First-principles data

We ran r2SCAN+rVV10 on an S atom (in SH; bonded to H, and to La of the surface; accepting 5 H bonds from O) of reacted H2S (split into SH (on La) and H (on O)) on hydroxylated hexagonal La2O3(0001) (10.0 OH/nm²) (θ = 0.83 nm⁻²) (remark: one of several forms of this termination; the surface is metastable, as it has a lower form; other products may be lower) and found that its S–H bond length is 1.34 Å, its distance from adsorbate S to the bonded surface La atom is 3.17 Å, its minimum H-to-acceptor distance in H-bonds accepted from oxygen donors is 2.35 Å and its Δz above the uppermost heavy atom of the adsorbate-free surface is 1.4 Å. We ran r2SCAN+rVV10 on an S atom (in SH; bonded to H, and to Ti of the surface; accepting an H bond from O) of the adsorbed product of the step OH* + H2S → SH* + H2O on hydroxylated (001) face of anatase-phase TiO2 bearing 4.7 terminal OH groups per square nanometer (θ = 0.78 nm⁻²) (remark: the real surface's full reconstruction is left out; the product may have lower forms) and found that its S–H bond length is 1.35 Å, its distance from adsorbate S to the bonded surface Ti atom is 2.38 Å, its H···A hydrogen-bond length (accepted from O) is 1.94 Å and its Δz above the uppermost heavy atom of the adsorbate-free surface is 0.7 Å.